crystal; space group; system; functional; harmonic mean of the directional hole effective masses [m_e]
rock-salt AgCl; Fm-3m; -; LDA; 0.666
monoclinic ordered Sn0.5Ge0.5S0.25Se0.75; Pm, no. 6; 2 + 2 superlattice; GLLB-SC; 0.342